Simulation summary

When CsLiSe (P4/nmm) is calculated with r2SCAN+rVV10, the energy of formation is -1.41 eV per atom.
We ran r2SCAN meta-GGA on tetragonal Ca₂YRe₂Co₂Si₄ (I4̄m2, #119) and found that its energy above competing phases is 126 meV/atom and its states at Fermi level is 0.58 per eV per atom.